Computed values

crystal  system  functional  r(Sb-I) [Å]
gaseous SbI  name: antimony monoiodide  ωB97X-D3(BJ)  2.638